Crystal  Symmetry  Functional  Result
NaHgF3 (sodium mercury fluoride)  No. 161  DFT (PBEsol)  shear modulus (Hill average) 14.14 GPa; Young's modulus (Hill average) 38.34 GPa; elastic constant C11 73.31 GPa; elastic constant C12 45.35 GPa; elastic constant C13 34.12 GPa; elastic constant C33 45.15 GPa
L12 PdCu3  Pm-3m  LDA (VWN)  density of states within about 0.4 eV of the Fermi level 0.397 states/eV per atom